Calculated properties

Formula; System; Method; Remark; Result
amorphous Si3N4 with 4.3 NH2 and 4.3 NH per nm², carrying the product of Ru(dmbd)(CO)3 → Ru(dmbd)(CO)2* + CO; reaction Ru(dmbd)(CO)2* + H2 → Ru(dmbd)(CO)2(H2) (which leaves the surface), surface cell area 1.16 nm², p = 10 Pa; transition-state theory on ωB97M-V//r2SCAN+rVV10; "not checked against measurements; its edge-sharing tetrahedra may be unusually reactive; one patch of a glass that a learned potential made; the slab has a lower form"; "lg(r_net / s⁻¹) per site, competing pathways excluded, T = 150 °C -7.3; lg(r_net / s⁻¹) per site, competing pathways excluded, T = 250 °C -5.0; lg(r_net / s⁻¹) per site, competing pathways excluded, T = 350 °C -3.4; lg(r_net / s⁻¹) per site, competing pathways excluded, T = 450 °C -2.2"
amorphous SiO₂ with 4.1 OH/nm²; "reaction [C2F3O2]* + Ru(tmm)(CO)3 → [C2F3O2]Ru(tmm)(CO)2* + CO (Ru(tmm)(CO)3 = tricarbonyl(trimethylenemethane)ruthenium) at a full inhibitor layer of CF3COOH (bound by CF3COOH + OH* → C2O2F3* + H2O; 3.4 per nm²), less one molecule per cell,, surface cell area 1.45 nm², p = 10 Pa"; transition-state theory on optB88-vdW//r2SCAN+rVV10; "not checked against measurements; an unconfirmed saddle; one patch of a glass that a learned potential made; the slab has a lower form; with estimated vibrations"; "lg(r_net / s⁻¹) per site, competing pathways excluded, T = 150 °C -12.8; lg(r_net / s⁻¹) per site, competing pathways excluded, T = 250 °C -10.7; lg(r_net / s⁻¹) per site, competing pathways excluded, T = 350 °C -9.3"
clean W(110); "reaction [C5H7O2]* + Hf(MeCp)2Me(OMe) → Me* + [C5H7O2]Hf(MeCp)2(OMe)* (Hf(MeCp)2Me(OMe) = methoxo(methyl)bis(methylcyclopentadienyl)hafnium) at a full inhibitor layer of acetylacetone (enol) (bound by Hacac → C5H7O2* + ½ H2; 2.7 per nm²), surface cell area 1.48 nm², p = 10 Pa"; transition-state theory on optB88-vdW//r2SCAN+rVV10; "not checked against measurements; an unconfirmed saddle; with estimated vibrations"; "lg(r_net / s⁻¹) per site, competing pathways excluded, T = 150 °C -26.2; lg(r_net / s⁻¹) per site, competing pathways excluded, T = 250 °C -22.2; lg(r_net / s⁻¹) per site, competing pathways excluded, T = 350 °C -19.5"
Si(100)-2×1:H, with a single H on every dimer atom; "reaction [C4H9O3P]H* + HfCl4 → [C4H9O3P]HfCl3* + HCl at a full inhibitor layer of butylphosphonic acid (bound by BuPO3H2 + H* → PC4H10O3* + H2; 5.1 per nm²), surface cell area 1.18 nm², p = 10 Pa"; transition-state theory on rev-vdW-DF2//r2SCAN+rVV10; "not checked against measurements; a chelated product may be lower; from a constrained structure, not a true saddle; the products lie above the transition state; with estimated vibrations"; "lg(r_net / s⁻¹) per site, competing pathways excluded, T = 150 °C -22.8; lg(r_net / s⁻¹) per site, competing pathways excluded, T = 250 °C -18.1; lg(r_net / s⁻¹) per site, competing pathways excluded, T = 350 °C -14.9"